DFT results

Q: What does r²SCAN give for AgNiPCl (R3m) (remark: doubtful: it includes the strain energy of another functional's geometry)?
A: The ΔE$_{f}$ is -0.2 eV atom⁻¹.

Q: What does MACE-MPA-0+D3(BJ) (machine-learned potential) give for ordered Sc$_{0.5}$Al$_{0.5}$N (P3m1)?
A: The ΔE$_{f}$ is -1.6 eV atom⁻¹.

Q: What does r²SCAN give for BiLi$_{2}$O$_{4}$Sb (Pmma)?
A: The ΔE$_{f}$ is -1.6 eV atom⁻¹.

Q: What does GGA-PBE give for Cr3Co3Ge2 (P-6m2)?
A: The ΔE$_{f}$ is 0.0 eV atom⁻¹.

Task: estimate the GGA-PBE result for AlO$_{6}$Pb$_{2}$Ta (P4/mmm).
Answer: ΔE$_{f}$ -2.2 eV atom⁻¹

Task: estimate the SevenNet-l3i5 (machine-learned potential) result for ClNNi$_{2}$ (P4$_{2}$).
Answer: ΔE$_{f}$ 0.2 eV atom⁻¹

Q: What does GGA-PBEsol give for GeHfSi$_{3}$Ti$_{3}$ (Pm)?
A: The ΔE$_{f}$ is -0.8 eV atom⁻¹.

Q: What does SevenNet-l3i5 (machine-learned potential) give for CRe$_{3}$ (Cmcm)?
A: The ΔE$_{f}$ is 0.1 eV atom⁻¹.

Task: estimate the DFT-LDA result for FeMn$_{2}$Ni$_{3}$ (Cmmm).
Answer: ΔE$_{f}$ 0.0 eV atom⁻¹

Task: estimate the GGA-PBE result for ordered Sn$_{0.5}$Si$_{0.5}$O$_{2}$ (P2) (remark: doubtful: this method may have relaxed the cell to another structure than the given one).
Answer: ΔE$_{f}$ -1.9 eV atom⁻¹

Q: What does GGA-PBEsol give for ordered Cd$_{0.8}$Zn$_{0.2}$Te (R3m)?
A: The ΔE$_{f}$ is -0.4 eV atom⁻¹.

Task: estimate the GGA-PBEsol result for NbO$_{6}$Sr$_{2}$Ti (P4/mmm) (remark: doubtful: it includes the strain energy of another functional's geometry).
Answer: ΔE$_{f}$ -3.1 eV atom⁻¹